Ga6AlAs7 [I-4m2] was studied in r2SCAN, where its lattice parameter a equals 4.012 angstrom, its c equals 39.60 angstrom, its volumetric mass density equals 5.051 g/cc and its ⟨d$_{NN}$⟩ equals 2.454 angstrom.

Within HSE06, BaAg$_{2}$SiSe$_{2}$Te$_{2}$ [C2] is found to have a lattice parameter a of 10.23 angstrom, a b lattice parameter of 8.576 angstrom, a c of 7.278 angstrom, a volumetric mass density of 5.567 g/cc, a ⟨d$_{NN}$⟩ of 2.582 angstrom and a ∠(a, c) of the conventional cell of 132.1 °.

Within r2SCAN, La$_{2}$AuAg$_{3}$ [Pmm2] is found to have a lattice parameter a of 3.715 angstrom, a b lattice parameter of 4.778 angstrom, a c of 8.305 angstrom, a volumetric mass density of 8.994 g/cc, a ⟨d$_{NN}$⟩ of 2.929 angstrom and a min. La–1NN distance of 3.273 angstrom.

Within r2SCAN, titanium(II) oxide [P$\bar{6}$m2] is found to have a lattice parameter a of 2.804 angstrom, a c of 2.818 angstrom, a volumetric mass density of 5.528 g/cc, a ⟨d$_{NN}$⟩ of 2.146 angstrom and an average distance between O and its 6 nearest neighbours of 2.146 angstrom. Experimentally, TiO (Fm-3m) has a density of 4.96 g/cm³ (14% of both cation and anion sites vacant).

Within PBEsol, AuIn [P$\bar{1}$] is found to have a lattice parameter a of 3.745 angstrom, a b lattice parameter of 4.905 angstrom, a c of 5.360 angstrom, a volumetric mass density of 12.26 g/cc and a ⟨d$_{NN}$⟩ of 2.774 angstrom.

MgPb$_{2}$SnSe$_{4}$ [C2/m] (under 2 GPa) was studied in HSE06, where its lattice parameter a equals 13.90 angstrom, its b lattice parameter equals 4.159 angstrom, its c equals 7.246 angstrom, its volumetric mass density equals 7.036 g/cc, its ⟨d$_{NN}$⟩ equals 2.847 angstrom and its min. Pb–1NN distance equals 2.951 angstrom.

Ca2N2Se [C2/c] was studied in r2SCAN (remark: doubtful: two programs disagree under PBEsol), where its lattice parameter a equals 13.96 angstrom, its b lattice parameter equals 4.069 angstrom, its c equals 6.859 angstrom, its ∠(a, c) of the conventional cell equals 105.9 ° and its average distance between Se and its 6 nearest neighbours equals 2.907 angstrom.

Within HSE06, Ga4GeAs2Se [I-42m] is found to have a lattice parameter a of 5.715 angstrom, a c of 11.50 angstrom, a volumetric mass density of 5.131 g/cc, a ⟨d$_{NN}$⟩ of 2.453 angstrom and an average distance between Ga and its 4 nearest neighbours of 2.481 angstrom.